Simulation summary

crystal  symmetry  theory  remark  result  measured
Pbca HfO2(010) on Fm-3m BaSe(100)  -  r²SCAN+rVV10  -  work of interfacial separation 0.819 J m-2; minimum interfacial distance 2.54 angstrom; interface dipole potential 1.67 eV  -
monolayer PtTe2 on Sc(0001)  -  r²SCAN+rVV10 with HSE06 band edges  the sheet didn't stay whole; this method failed a lab check: a barrier's change between two contacts, against spectra  n-type Schottky barrier height 1.02 eV; p-type Schottky barrier height -0.366 eV  -
cubic CaO(100) on TiSi2-type RuAl2(001)  -  r²SCAN+rVV10  -  work of interfacial separation 0.931 J m-2; minimum interfacial distance 1.93 angstrom; interface dipole potential -2.61 eV  -
Ta4NiP  #125  DFT-r2SCAN  -  mass density 14.60 g/cm3; formation energy with respect to competing phases -84 meV per atom; crystal binding energy relative to isolated atoms 7.28 eV per atom; density of states at the Fermi energy 0.65 per eV per atom  -
α-Al(100) on orthorhombic Sr3Sn2O7(100)  -  r²SCAN+rVV10  this method failed a lab check: work of separation  work of interfacial separation 1.08 J m-2  -
BaCuSi2BS7  #144  DFT-r2SCAN  -  bulk modulus 54 GPa  -
PbTiO3–CaSnO3 heterointerface, (001) orientation, at the in-plane lattice constant of SrZr0.25Ti0.75O3  -  a dielectric-dependent hybrid + spin-orbit coupling  this method failed a lab check: barrier for electrons  conduction-band offset (second layer minus the first layer) 0.665 eV  -
cubic SrF2(111) on a cubic SrS(100) substrate  -  r²SCAN+rVV10 with HSE06 band edges  -  valence-band offset (film minus the substrate) -4.42 eV; conduction-band offset (film minus the substrate) 1.23 eV  -
tetragonal Sn(101)/rhombohedral MnTiO3(10-14) stack  -  r²SCAN+rVV10 with HSE06 band edges  this method failed a lab check: a barrier's change between two metals on one substrate  n-type Schottky barrier height 1.14 eV; p-type Schottky barrier height 2.21 eV  -
Pt3Al on amorphous ZrO2  -  DFT-r2SCAN  a learned potential made the glass  vacuum work function of the electrode cleaved from the insulator 4.96 eV; rigid work of separation 1.88 J m-2  -
cubic K2Se(111) on orthorhombic Sr2Ge(010), fit 2  -  r²SCAN+rVV10  -  work of interfacial separation 0.414 J m-2; minimum interfacial distance 3.05 angstrom; interface dipole potential -2.09 eV  -
P63mc InN(10-10) on F-43m BN(110)  -  r²SCAN+rVV10  -  work of interfacial separation 1.19 J m-2; minimum interfacial distance 1.59 angstrom; interface dipole potential -1.27 eV  -
hexagonal InN(11-20) on tetragonal InGaAs2(001) [zincblende (100)]  -  r²SCAN+rVV10  -  work of interfacial separation 1.58 J m-2; minimum interfacial distance 1.90 angstrom; interface dipole potential 0.221 eV  -
NaCl-type NdSb(100) on cubic CaO(100)  -  r²SCAN+rVV10  this method failed a lab check: work of separation  work of interfacial separation 0.566 J m-2  -
cubic NaCl(100) on an α-B6O(0001) substrate  -  r²SCAN+rVV10 with HSE06 band edges  -  valence-band offset (film minus the substrate) -2.21 eV; conduction-band offset (film minus the substrate) 1.68 eV  -
Pm-3m SrTiO3(100) on I-42d CuBSe2(101)  -  r²SCAN+rVV10 with HSE06 band edges  -  valence-band offset (film minus the substrate) -2.41 eV; conduction-band offset (film minus the substrate) -1.42 eV  -
cubic CaSe(100) on a rhombohedral RbLuSe2(0001) substrate  -  r²SCAN+rVV10 with HSE06 band edges  -  valence-band offset (film minus the substrate) -2.73 eV; conduction-band offset (film minus the substrate) -2.54 eV  -
tetragonal SnO2(110) on a cubic NaCl(110) substrate  -  r²SCAN+rVV10 with HSE06 band edges  -  valence-band offset (film minus the substrate) -0.108 eV; conduction-band offset (film minus the substrate) -3.94 eV  -
Ni9Ge2Si  #164  DFT-r2SCAN  -  ΔEf -0.2 eV per atom  -
cubic ZnSe(110) on a cubic ZnAl2O4(110) substrate  -  r²SCAN+rVV10 with HSE06 band edges  -  valence-band offset (film minus the substrate) 2.67 eV; conduction-band offset (film minus the substrate) -1.03 eV  -
Cu host with Se solute  -  DFT-r2SCAN  -  concentration derivative of the stacking fault energy -9.56 mJ/m² per at.%; stacking fault energy at zero solute concentration 51.1 mJ/m²; lattice volume expansion per solute atom 7.65 Å^3  -
SrCaMn2O6  P21/m  DFT-r2SCAN  -  net spin moment 0.0 μB per atom  -
tetragonal GeO2  -  G0W0 with spin-orbit coupling  -  theoretical VBM–CBM gap 4.4 eV  band gap 4.68 eV (rutile)
B1 NaI(100) on cubic KBr(100), fit 2  -  r²SCAN+rVV10  -  work of interfacial separation 0.158 J m-2; minimum interfacial distance 3.11 angstrom; interface dipole potential 0.495 eV  -